Calculated properties

SrYMn2O6 (Pmc21) was studied in r2SCAN, where its formation enthalpy equals -2.83 eV/atom.
Within r2SCAN, CsEuNb2O7 (Pmm2) is found to have a bulk modulus B of 75 GPa.
Cs3CoO3F (P21/m, no. 11) was studied in r²SCAN+rVV10, where its maximum local magnetic moment equals 2.73 Bohr magnetons, its saturation magnetisation μ_0M_s equals 0.00 T and its magnetic energy difference ΔE = E_other − EFM (lowest-energy other order) equals -374 meV per magnetic atom.
Zr2W3B14 (P-6m2, no. 187) was studied in r2SCAN, where its magnetic moment per atom equals 0.00 μB per atom.